PBE0-D3(BJ)/SMD//B3LYP-D4 run on H₂SO₄-assisted Si-O hydrolysis step in aqueous etching of SiO₂ (modeled by the SiF₃-OSiH₃ cluster), 3 extra explicit H2O, [preassociated etchant] = 1 M, associative mechanism (remark: this method missed its lab check; the change with temperature is unreliable) finished: log10 of the pseudo-first-order Eyring rate constant per bond in s⁻¹ at 80 °C and 1 mol/L preassociated etchant = 3.9, log10 of the pseudo-first-order Eyring rate constant per bond in s⁻¹ at 160 °C and 1 mol/L preassociated etchant = 3.8